Calculated properties

We ran r2SCAN+rVV10 on a C atom (in C12H27HfO3; bonded to O and 3 C; one of 3 alike) of reacted Hf(OtBu)4 (split into C12H27HfO3 (on O) and C4H9O (on Mo)) on Mo(110), with half a layer of O in threefold hollows (2×1) (coverage 0.55 per nm²) (remark: other products may be lower) and found that its bond length C-O is 1.42 Å, its shortest bond length C-C is 1.52 Å, its longest bond length C-C is 1.53 Å and its height above the adsorbate-free surface's top heavy atom is 3.4 Å.

When a Ge dangling bond (backed by three O) with Al in place of the Ge near the interface of GeO2 on Ge(001) (3.6 Å into the amorphous GeO2 from interface 2) is calculated with HISS (remark: one site in one model; a nearby site is lower; a lower state of another sort isn't counted; includes a wider rearrangement of the stack; a hybrid's energy for a metal is a doubtful reference; not checked against measurements), the passivation reaction energy (negative if exothermic) exchanging atoms with fcc Al and Ge (Fermi level at mid-gap of Ge) is -4.58 eV.

When a Ga substitutional on Si complexed with a F interstitial (Ga_Si–Fᵢ) in 4H-carborundum (4H polytype, charge 0, Cs symmetry, atom: the defect's F, with 1 C and 1 Ga as neighbours) is calculated with r²SCAN, the on-site force constant (stiffest axis, with all other atoms held) is 40.3 eV/Å², the on-site force constant (middle axis, with all other atoms held) is 7.00 eV/Å² and the on-site force constant (softest axis, with all other atoms held) is 2.19 eV/Å².

When the band of the Si-Ge stretch of GeH3 bonded to Si (mixed with the motion of the slab's own bonds; 2 modes per cell) at the reacting site after the step Ge2H6(g) → GeH3* + GeH3* (at an adatom and the nearest rest atom (bare Si and bare Si)) on clean Si(111)-2×2 with adatoms (1.5 nm² cell) is calculated with r2SCAN+rVV10 (remark: the product may have lower forms), the mean length of the stretching bonds is 2.383 Å and the Cartesian force constant between the bond's two atoms (along the bond) is 8.3 eV/Å².

When SiH₃N(CH₃)₂ adsorbate on CoSi₂(111) (Si termination) precovered with acetylacetonate at 3.4 nm⁻² (1.49 nm² cell, acac: acetylacetonate) is calculated with rev-vdW-DF2 (remark: the surface itself rearranges; the layer rearranges into a lower form than its reference; an adsorbed state may be short-lived; it may split as it lands; the layer has a lower arrangement that the search missed), the net Bader charge on the adsorbate is 0.01 e, the work function change on adsorption is -0.03 eV and the highest harmonic wavenumber of the adsorbate is 3003 cm-1.

When B migration by the interstitial mechanism in CoSi (space group P213) is calculated with r²SCAN (remark: not checked against measurements), the migration barrier for diffusion in three dimensions (without zero-point energy) is 1.62 eV and the migration barrier for diffusion in three dimensions (with zero-point energy) is 1.59 eV.

We ran r2SCAN+rVV10 on a C atom (bonded to 2 H and 2 C) of intact adsorbed EtCOOH on (001)-oriented anatase TiO₂ after surface hydroxylation (4.7 × 10¹⁴ terminal OH groups/cm²) (surface concentration Γ = 0.78 nm⁻²) (remark: the real surface's full reconstruction is left out) and found that its shortest bond length C-H is 1.09 Å, its longest bond length C-H is 1.10 Å, its shortest bond length C-C is 1.50 Å, its longest bond length C-C is 1.52 Å and its height above the adsorbate-free surface's top heavy atom is 2.0 Å.

When interstitial H in amorphous In-Sn-Zn oxide (In:Sn:Zn = 4:1:1) (150-atom sample no. 5) is calculated with HISS + transition-state theory with r2SCAN prefactors (remark: a learned potential made the glass; the activation energy is too high, to judge by measurements on In-Ga-Zn oxides), the log10 of the defect's diffusivity in cm²/s (charge +1, at 100 °C) is -18.8, the log10 of the defect's diffusivity in cm²/s (charge +1, at 200 °C) is -15.0, the log10 of the defect's diffusivity in cm²/s (charge +1, at 300 °C) is -12.6 and the log10 of the defect's diffusivity in cm²/s (charge +1, at 400 °C) is -10.9.

When an Ag interstitial (Agᵢ) in sapphire (aluminium oxide) (M_tot = 1 μ_B at q = 0, M_tot = 0 μ_B at q = -1, metastable state at q = 0) is calculated with HSE06 + one-dimensional multiphonon theory (remark: one charge is never the lowest (negative U); one vibration describes it poorly; near or past the s-wave limit, so it only shows fast capture; such values missed their lab check badly, and real capture can be far faster), the direct multiphonon capture cross-section at 300 K (electron capture at charge 0) is 2.9e-13 cm², the direct multiphonon capture cross-section at 150 K (electron capture at charge 0) is 4.1e-13 cm², the direct multiphonon capture cross-section at 450 K (electron capture at charge 0) is 2.4e-13 cm², the direct multiphonon capture coefficient at 300 K (electron capture at charge 0) is 5.5e-06 cm³/s and the activation energy of the capture cross-section near 300 K (electron capture at charge 0) is -0.01 eV.

When a Ba substitutional on Al (Ba_Al) in GaAl₇N₈ (space group Cm) (ordered compound, not a random alloy, Wyckoff site 2a, 4 × N at d_avg = 1.90 Å) is calculated with DD-RSH-CAM, the distance from the Ba atom to its nearest neighbour, N (charge +3) is 2.37 Å, the displacement of the Ba atom from the lattice site (charge +3) is 0.02 Å, the distance from the Ba atom to its nearest neighbour, N (charge +2) is 2.36 Å, the displacement of the Ba atom from the lattice site (charge +2) is 0.14 Å, the distance from the Ba atom to its nearest neighbour, N (charge +1) is 2.34 Å and the displacement of the Ba atom from the lattice site (charge +1) is 0.18 Å.

When an As substitutional on Ge complexed with a F substitutional on O (As_Ge–F_O) in rutile germanium oxide (charge +1, spin 1/2, about Cs symmetry, nucleus: Ge with 6 O at 1.84 to 1.93 Å, 2.84 Å from the atom with the most spin) is calculated with DD-PBE0 on HSE06 geometries (remark: this charge is never the stable one), the quadrupole coupling eQVzz/h of ⁷³Ge is 20.6 MHz and the net spin on the atom (in its Voronoi cell) is 0.005 electrons.

We ran HSE06 on r2SCAN+rVV10 geometries on wurtzite AlN with Y on 33.3% of the cation sites ((0001) film at 0% biaxial strain, one quasi-random Al32Y16N48 cell, lowest unconstrained path found for polarization reversal in 48 formula units) and found that its calculated band gap (at the transition state) is 3.83 eV.